First-principles data

Crystal  Symmetry  System  Functional  Remark  Isotropic ⁷⁵As hyperfine coupling a [MHz]  Axial ⁷⁵As hyperfine coupling b (A∥ = a + 2b) [MHz]
zinc-blende GaAs  F-43m  Zn on Ga's site next to a vacancy of As, charge -1, spin 1/2, about Cs symmetry, nucleus: As with 4 Ga at 2.44 to 2.52 Å, 5.96 Å from the atom with the most spin, mean of 2 alike  r2SCAN on HSE06 geometries  this charge is never the stable one; the isotropic part lacks core polarization; in a test radical the isotropic part was over 25% off the all-electron value  121  7.89